compound, space group, functional, result
FrOH·H2O, Cmc21, r2SCAN meta-GGA, me* along a 0.35 m0; electron effective mass me* along the c direction 0.37 m0; electron effective mass along the b axis 0.38 m0
BaAuSF, "Cmme, No. 67", r2SCAN meta-GGA, first-order pressure coefficient of the electronic gap -17.0 meV/GPa; theoretical dE_g/d ln V 0.89 eV; theoretical slope of the minimum direct gap vs. ln(V/V0) 0.79 eV; bulk modulus under hydrostatic loading 52.3 GPa
SrSi(BO₃)₂, "R3̄, No. 148", r2SCAN shifted to the HSE06 gap, index of refraction at 589 nm for light polarized perpendicular to the c-axis 1.72; index of refraction along c at a wavelength of 589 nm 1.66
BaMgAg₄In₂, "R3̄m, No. 166", r2SCAN meta-GGA, R(450 nm) 55 %; R(550 nm) 53 %; R(633 nm) 71 %; R(650 nm) 72 %
InTiI₄, "C2/m, No. 12", r2SCAN+U+rVV10, in-plane electron mass 3.0 m0; conduction-band density-of-states effective mass 7.4 m0; Nc at 300 K 5e+20 cm⁻³; energy distance to the next-lowest conduction band with the same spin orientation 0.08 eV; mh 0.44 m0; intralayer hole effective mass 0.32 m0
La2MgIn3, Fmmm, r2SCAN meta-GGA, "ωp 2.57 eV; root-mean-square Fermi velocity 3.50 ×10⁵ m/s; ρ·λ 29.3 ×10⁻¹⁶ Ω m²; ħω_p,min 2.21 eV; maximum plasma frequency 2.79 eV; best-axis ρλ 25.7 ×10⁻¹⁶ Ω m²"
CsPtO₂, "Cmcm, No. 63", r2SCAN+rVV10, total magnetic moment per atom 0.00 μB per atom
MoFe2, Fd-3m, r2SCAN meta-GGA, N(EF) 1.00 per eV per atom